First-principles data

NaNiCo₃O₈ [C2/m, #12]
functional: r2SCAN+U
conduction-band effective mass: 6.50 m_0

AcAlPuO₆ [P312, #149]
functional: r²SCAN
conduction-band effective mass: 28.00 m_0

GdHPo [P6̄m2, #187]
functional: r²SCAN
conduction-band effective mass: 2.40 m_0

Mg₂Ta₂VO₈ [C2/c, #15]
functional: r2SCAN+U
conduction-band effective mass: 4.00 m_0

CeHg₃Se₂F₆ [C2/m, #12]
functional: r2SCAN+rVV10
conduction-band effective mass: 22.00 m_0

Na₂CuFeO₄ [P2/m, #10]
functional: r2SCAN+U
conduction-band effective mass: 1.40 m_0

TlLaSe2 [P63/mmc]
functional: r2SCAN+rVV10
conduction-band effective mass: 1.20 m_0

Rb₂ThBr₄F₂ [C2/m, #12]
functional: r2SCAN+rVV10
conduction-band effective mass: 2.20 m_0